Calculated properties

Calculations on Ba2Ni3PdP8 [#115] with PET-OMat-S (machine-learned potential) (remark: doubtful: the cell and its end members may not have kept one structure) yield an energy of mixing from BaPd2P4 and BaNi2P4 in the I4/mmm structure of 4.955 meV/atom. Calculations on the (110) face of Zr3AuC [#63] (9.7 Å thick layer) with r2SCAN yield a surface energy of 2.07 J/m². With r2SCAN, we obtain for Y2PdGa2 [#12] a lattice constant a of 10.62 Å, a lattice constant b of 4.315 Å, a lattice constant c of 10.53 Å and a β of the conventional cell of 117.3 °. Calculations on CdZn4Se2Te3 [#8] with Stillinger-Weber (force field) (remark: without LO-TO splitting) yield a top optical phonon of 311 cm⁻¹. Calculations on Ta4W4Mo3 [#12] with PBEsol (remark: without LO-TO splitting) yield a top optical phonon of 234 cm⁻¹. Calculations on the (100) surface of CaRuCuSi2 [I-4m2] (6.0 Å film) with N12 yield a density of states within about 0.2 eV of the Fermi level of 0.516 states/eV per atom. Calculations on Ni substituting for Li (site 1 of 3) in Li5ReO6 [C2/m] (1 in 20) with GW (G0W0@r²SCAN) (remark: doubtful: a single step from semilocal orbitals may not be sound here) yield a calculated widest gap near the Fermi level of 0.865 eV and a calculated gap between filled and empty levels of 0.865 eV. With HSE06+D3(BJ), we obtain for Br_S (next to 3 Ti) in TiMoS2Se2 [#156] (site fraction 1/8) (remark: doubtful: it includes the strain energy of another functional's geometry) a substitution energy of 0.10 eV. Calculations on neutral Cu_Ag in AgCu6 [#148] (calculated in a cell of 28 atoms) with HSE06 yield a density of states within about 0.4 eV of the Fermi level of 0.229 states/eV per atom. Calculations on the (100) face of Sc5SnBi4 [#87] (9.4 Å thick layer) with r2SCAN yield a work function of 4.40 eV. With PBEsol, we obtain for neutral Vac_Nb (6-fold site) in LaLuNb2O8 [#3] (calculated in a cell of 24 atoms) a calculated widest gap near the Fermi level of 2.361 eV and a calculated gap between filled and empty levels of 0.000 eV. With PBEsol, we obtain for the (10-10) face of Sc2Au4ZnGa [#166] (6.6 Å thick layer) a calculated band gap of 0.00 eV. With r²SCAN+SOC, we obtain for the (010) face of dicopper tin trisulfide (Cu2SnS3) [#43] (5.7 Å thick layer) an electron affinity of 4.89 eV. Calculations on Sn substituting for P (4-fold site) in LiP [P21/c] (1 in 32) with PBEsol (remark: doubtful) yield a substitution energy of 1.29 eV. With PBEsol, we obtain for a neutral La vacancy in SrLa2Ag2Al7 [C2/m] (36-atom cell) a density of states within about 0.4 eV of the Fermi level of 0.441 states/eV per atom. Calculations on the (100) surface of Sc5Co [C2/m] (5.1 Å film) with PBEsol+DMFT yield a calculated band gap of 0.00 eV. With HSE06, we obtain for Ge_P in In3N2P [#9] (site fraction 1/6) a calculated gap between filled and empty levels of 0.000 eV. With r2SCAN, we obtain for NaSbSe2 [#12] (remark: doubtful) a hole mass (harmonic mean over directions) of 0.900 m_e. With LDA, we obtain for As_Ge (site 1 of 4) in Sn2Si5Ge7 [#119] (site fraction 1/14) a substitution energy of 0.52 eV. With rev-vdW-DF2, we obtain for AuAsS [#29] an energy of formation of -0.11 eV per atom. With MGGAC, we obtain for a sheet of PoHgSe2 [#12] (4L) a hole mass (harmonic mean over directions) of 0.492 m_e. Calculations on niobium diphosphide (NbP2) [#2] with PBEsol+DMFT yield a calculated band gap of 0.00 eV. Calculations on the (11-20) surface of YAlCO [R-3m] (3.4 Å film) with HSE06 yield a calculated band gap of 1.81 eV. Calculations on Ta5Si [#65] with PBEsol yield a volume of 16.9 Å³ per atom. Calculations on a (110) film of AgCu3 (about 8 Å thick ({100} on the underlying cubic axes)) with PBEsol (remark: doubtful) yield a work function of 4.54 eV. With PBEsol+D3(BJ), we obtain for ZnHg7Se4Te4 [P3m1] (remark: doubtful: it includes the strain energy of another functional's geometry) an energy of mixing from Zn2SeTe and Hg2SeTe in the P3m1 structure of 8.433 meV/atom. With r2SCAN, we obtain for neutral Vac_Cu (site 3 of 4) in PtPd2Cu9 [#123] (48-atom simulation cell, with respect to the elemental phases) a defect formation energy of 1.28 eV. With r²SCAN+D4, we obtain for I_Br in Fr2LuAgBr6 [#139] (site fraction 1/18) a substitution energy of 0.64 eV. With r2SCAN, we obtain for the (100) face of CaPd2Sn [#59] (11.4 Å thick layer) a work function of 3.61 eV. With r²SCAN+SOC, we obtain for GeSi9C2 [#25] a density of states within about 0.4 eV of the Fermi level of 0.043 states/eV per atom. With HISS, we obtain for neutral Vac_O (next to 1 Al) in MgLuAlO4 [#160] (calculated in a cell of 28 atoms) a calculated gap between filled and empty levels of 3.197 eV. With r2SCAN, we obtain for a neutral B-on-Pt antisite (12-fold site) in LaPt3B [Pm] (30-atom cell) a density of states within about 0.4 eV of the Fermi level of 0.280 states/eV per atom.